gaseous As(OEt)⁻, doublet, anion of: ethoxoarsenic; ωB97X-D3(BJ); zero-point vibrational energy: 1.892 eV
gaseous TiCl3(NCO)⁺, doublet, cation of: trichloro(isocyanato)titanium; ωB97X-D3(BJ); zero-point vibrational energy: 0.446 eV; lowest harmonic vibrational frequency: 22 cm⁻¹; highest harmonic vibrational frequency: 1993 cm⁻¹
gaseous TaH2Cl2⁺, singlet, cation of: dichlorodihydridotantalum; ωB97X-D3(BJ); zero-point vibrational energy: 0.455 eV; lowest harmonic vibrational frequency: 109 cm⁻¹; highest harmonic vibrational frequency: 2037 cm⁻¹
gaseous SiF2(OH)2, name: difluorodihydroxysilane; ωB97X-D3(BJ); zero-point vibrational energy: 0.952 eV; lowest harmonic vibrational frequency: 144 cm⁻¹; highest harmonic vibrational frequency: 3941 cm⁻¹
gaseous SiH(OH)2⁺, singlet, cation of: hydridodihydroxosilicon; ωB97X-D3(BJ); zero-point vibrational energy: 1.004 eV; lowest harmonic vibrational frequency: 325 cm⁻¹; highest harmonic vibrational frequency: 3874 cm⁻¹
gaseous POBr2⁺, singlet, cation of: dibromooxophosphorus; ωB97X-D3(BJ); zero-point vibrational energy: 0.195 eV
gaseous GeMe3(tBu)⁺, doublet, cation of: (tert-butyl)trimethylgermane; ωB97X-D3(BJ); zero-point vibrational energy: 6.299 eV
gaseous GeCl2(CO)⁺, doublet, cation of: carbonyldichlorogermanium; ωB97X-D3(BJ); zero-point vibrational energy: 0.272 eV; lowest harmonic vibrational frequency: 70 cm⁻¹; highest harmonic vibrational frequency: 2360 cm⁻¹
gaseous SnCl2(OtBu), name: (tert-butoxo)dichlorotin; ωB97X-D3(BJ); zero-point vibrational energy: 3.497 eV
gaseous SiH3(OPh), name: (phenoxy)silane; ωB97X-D3(BJ); zero-point vibrational energy: 3.314 eV
gaseous Pt(CO)2(OH2)⁺, doublet, cation of: aquadicarbonylplatinum; ωB97X-D3(BJ) (remark: a structure keeps a stray imaginary mode); zero-point vibrational energy: 1.083 eV; highest harmonic vibrational frequency: 3897 cm⁻¹
gaseous InMe(dmp), name: (3-dimethylaminopropyl)(methyl)indium; ωB97X-D3(BJ); zero-point vibrational energy: 5.558 eV
gaseous BiI2, name: bismuth diiodide; ωB97X-D3(BJ); zero-point vibrational energy: 0.028 eV
gaseous ZrMeCl2⁻, singlet, anion of: dichloro(methyl)zirconium; ωB97X-D3(BJ) (remark: a ground state's spin is unsure); zero-point vibrational energy: 0.952 eV; lowest harmonic vibrational frequency: 66 cm⁻¹; highest harmonic vibrational frequency: 3096 cm⁻¹
gaseous SnEtCl2⁻, singlet, anion of: dichloro(ethyl)tin; ωB97X-D3(BJ); zero-point vibrational energy: 1.807 eV
gaseous CF3COOH, name: trifluoroacetic acid; ωB97X-D3(BJ); zero-point vibrational energy: 1.074 eV; lowest harmonic vibrational frequency: 26 cm⁻¹; highest harmonic vibrational frequency: 3791 cm⁻¹